Ni₃Ge (100) on top of Cu₂ZnSnS₄ (001) by r2SCAN+rVV10 (remark: this method failed a lab check: work of separation) → work of separation 3.50 J m⁻²
ZrC (100) on top of BaB₂Se₆ (001) by r2SCAN+rVV10 (remark: this method failed a lab check: work of separation) → work of separation 0.53 J m⁻²